Calculated properties

With DFT (r2SCAN), we obtain for Mg2BeZn2Te5 (space group I-4m2) a V/N of 29.2 Å³ per atom.
With DFT-PBEsol, we obtain for Co6LiZnGa4 (space group I4/mmm) (+0.5% (100) biaxial strain) a V/N of 11.3 Å³ per atom.
Calculations on BaTi2PbO6 (space group P4/mmm) with SevenNet-0 (machine-learned potential) yield a V/N of 12.8 Å³ per atom.
With HSE06+D3, we obtain for N (space group P63/mmc) (at 1.5 GPa) a V/N of 17.7 Å³ per atom.